Calculated properties

Calculations on a Si vacancy near the interface of SiO2 on the (1-100) face of 4H-SiC (3-C, 1-O bonded site in 4H-SiC, 1.0 Å from interface 1) with DFT (r2SCAN) (remark: one site in one model; the defect moves or rebonds away from this site; includes a wider rearrangement of the stack; the same calculation in HSE06 missed its lab check) yield a Hubbard U of the defect level, U_eff, with q = +1 as the middle charge state of 0.48 eV and a Hubbard U of the defect level, U_eff, with q = 0 as the middle charge state of 0.66 eV. Calculations on interstitially incorporated H close to where an amorphous HfO2 film meets a single layer of WSe2 (depth 0.3 Å in 1L-WSe2 (from interface 2), 1 O neighbours at q = +1, 1 Se neighbours at q = -1) with r2SCAN+rVV10 (remark: one site in one model; includes a wider rearrangement of the stack; the defect moves or rebonds away from this site; its depth differs with its charge; the same calculation in HSE06 missed its lab check) yield a Hubbard U of the defect level, U_eff, with q = 0 as the middle charge state of -2.16 eV. Calculations on Ga on As's site near the interface of HfO2 on GaAs(110) (3.1 Å into the GaAs from interface 1, the upper (110) face of GaAs against HfO2, at a site bonded to 4 Ga) with DFT (r2SCAN) (remark: one site in one model; includes a wider rearrangement of the stack; not converged with the cell's size; the same calculation in HSE06 missed its lab check) yield a Hubbard U of the defect level, U_eff, with q = +1 as the middle charge state of 0.28 eV. With hybrid DFT (HSE06), we obtain for a Ga vacancy near the Si3N4 interface on both polar faces of Al0.25Ga0.75N (5.8 Å from interface 1 toward the Al0.25Ga0.75N bulk, metal-polar (0001) Al0.25Ga0.75N/Si3N4 boundary, bonds to 4 N) (remark: one site in one model; a broken-symmetry spin state; this method missed its lab check) a Hubbard U of the defect level, U_eff, with q = 0 as the middle charge state of 0.63 eV. With HISS, we obtain for N substituting for O near the SiO2/Al0.25Ga0.75N interfaces on both polar faces (Al0.25Ga0.75N(000-1) N-face/amorphous SiO2, interface 2, 2.1 Å into the SiO2, site with 1 Ga + 1 Si nearest neighbours) (remark: one site in one model; the same calculation in HSE06 missed its lab check) a Hubbard U of the defect level, U_eff, with q = +1 as the middle charge state of 0.64 eV and a Hubbard U of the defect level, U_eff, with q = 0 as the middle charge state of 0.70 eV. Calculations on an O vacancy near the interface of nitrided SiO2 on Si(001) (2.7 Å into the amorphous SiO2 from interface 1, at a site bonded to 2 Si) with TASK (remark: one site in one model; the same calculation in HSE06 missed its lab check) yield a Hubbard U of the defect level, U_eff, with q = +1 as the middle charge state of -0.34 eV. With TASK, we obtain for O interstitial near the amorphous HfO2/amorphous SiO2 interface (d = 1.0 Å from interface 2 (a-HfO2 side), Hf_2O_1 neighbour shell at q = +2, Hf_2Si_1 at q = -2) (remark: one site in one model; the defect moves or rebonds away from this site; not converged with the cell's size; the same calculation in HSE06 missed its lab check) a Hubbard U of the defect level, U_eff, with q = -1 as the middle charge state of -0.53 eV. With DFT (r2SCAN), we obtain for N-vacancy defect near the interface between Si3N4 and GaN(1-100) (4.4 Å inside the GaN layer from interface no. 2, 4-fold Ga coordination) (remark: one site in one model; the same calculation in HSE06 missed its lab check) a Hubbard U of the defect level, U_eff, with q = 0 as the middle charge state of 0.17 eV. With HISS, we obtain for Ga on As's site near the interface of Al2O3 on As-terminated GaAs(001) (3.4 Å into the GaAs from interface 2, the lower As-terminated (001) face of GaAs against Al2O3, at a site bonded to 4 Ga) (remark: one site in one model; not converged with the cell's size; the same calculation in HSE06 missed its lab check) a Hubbard U of the defect level, U_eff, with q = -1 as the middle charge state of 0.37 eV. Calculations on As_Ga near the Al2O3/In0.5Ga0.5As(001) interface with As termination of the In0.5Ga0.5As (In0.5Ga0.5As side of interface 2, 5.4 Å in, lower (001) face of In0.5Ga0.5As with As termination against Al2O3, 4 As first neighbours) with DFT (r2SCAN) (remark: one site in one model; the same calculation in HSE06 missed its lab check) yield a Hubbard U of the defect level, U_eff, with q = +1 as the middle charge state of 0.28 eV and a Hubbard U of the defect level, U_eff, with q = 0 as the middle charge state of 0.81 eV. Calculations on interstitial H near the interfaces of HfO2 on an interfacial SiO2 layer on Si(110) (0.6 Å deep in the Si from interface 1, upper Si(110) surface facing SiO2, bonds to 1 Si at charge +1 vs. 1 Si at charge -1) with TASK (remark: one site in one model; its depth differs with its charge; the same calculation in HSE06 missed its lab check) yield a Hubbard U of the defect level, U_eff, with q = 0 as the middle charge state of -0.51 eV. With DFT (r2SCAN), we obtain for O interstitial near the amorphous HfO2/amorphous InGa3Zn2O8 interface (in amorphous HfO2, 3.4 Å away from interface 2, relaxed coordination 2 × Hf + 1 × O in charge state +2 and 3 × Hf in charge state -2) (remark: one site in one model; includes a wider rearrangement of the stack; the defect moves or rebonds away from this site; not converged with the cell's size; its depth differs with its charge; the same calculation in HSE06 missed its lab check) a Hubbard U of the defect level, U_eff, with q = 0 as the middle charge state of 0.15 eV. Calculations on an O vacancy close to the o-Hf0.5Zr0.5O2(100)/a-Al2O3 heterointerface (0.1 Å into the orthorhombic Hf0.5Zr0.5O2 from interface 2, at a site bonded to 1 Al + 1 Hf + 1 Zr) with TASK (remark: one site in one model; the same calculation in HSE06 missed its lab check) yield a Hubbard U of the defect level, U_eff, with q = +1 as the middle charge state of -0.87 eV. With TASK, we obtain for interstitial O near the interface of SiO2 with GaN of either polarity (0.1 Å into GaN, measured from its Ga-face (0001) junction with SiO2 (interface 1), Si coordination 2 at defect charge 0, Ga coordination 2 at defect charge -2) (remark: one site in one model; the defect moves or rebonds away from this site; the same calculation in HSE06 missed its lab check) a Hubbard U of the defect level, U_eff, with q = -1 as the middle charge state of 0.57 eV.